DFT results

Ag5Sn (space group P-62m, no. 189), (0001)-plane biaxial strain: +1% by HSE06 => mean density of states in a window of roughly ±0.2 eV centred on E_F 0.283 states/eV per atom, average in-plane stress (tensile positive) 1.435 GPa
Cu2Al3 (space group P-3m1, no. 164), shear strain of +2.4% between the [11-20] and [0001] directions by PBEsol => mean density of states in a window of roughly ±0.2 eV centred on E_F 0.254 states/eV per atom, E_strain 1.504 meV per atom, tangential stress 1.275 GPa
Si2CGe (space group P3m1, no. 156), (0001)-plane biaxial strain: +2.4% by r2SCAN+SOC => mean density of states in a window of roughly ±0.2 eV centred on E_F 0.148 states/eV per atom, E_strain 12.50 meV per atom, average in-plane stress (tensile positive) 5.405 GPa
Hf2Nb5 (space group R-3m, no. 166) by HSE06 => mean density of states in a window of roughly ±0.2 eV centred on E_F 1.128 states/eV per atom